formula & space group & case & method & remark & peak τ-scaled power factor σS²/τ at 300 K [×10¹⁰ W/(m K² s)] & peak τ-scaled power factor σS²/τ at 600 K [×10¹⁰ W/(m K² s)] & peak τ-scaled power factor σS²/τ at 900 K [×10¹⁰ W/(m K² s)] \\
\hline
BiGaTeO6 & P312 & holes & r2SCAN + spin-orbit coupling & - & 6.5 & 26 & 51 \\
ordered MoSe1.5S0.5 & No. 156 & electrons in the conduction band & r2SCAN + spin-orbit coupling & The undoped crystal's own electrons and holes change the coefficient by 10 μV/K or more up to 10¹⁹ per cm³ at 900 K, and the second set's often at heavier doping and lower temperature too. Those values hang on the gap, and on giving electrons and holes the same relaxation time. r2SCAN usually makes a gap too narrow. HSE06 gives these bands a gap of 1.19 eV & 17 & 44 & 61 \\
Cu2CdGeTe3Se & Cm & holes & HSE06 + spin-orbit coupling & - & 4.8 & 17 & 37 \\
BeCdGe2P4 & No. 82 & electrons in the conduction band & r2SCAN + spin-orbit coupling & - & 13 & 54 & 95 \\